{"formula": "barium rhodium niobium oxide BaRhNbO6", "sg": "C2, #5", "xc": "DFT (r2SCAN)", "electron effective mass [electron masses]": 24.00}
{"formula": "Mg3Ru", "sg": "Pmmn", "xc": "DFT (r2SCAN)", "interband ε2 (3 eV)": 17, "interband ε2 (5 eV)": 4.3}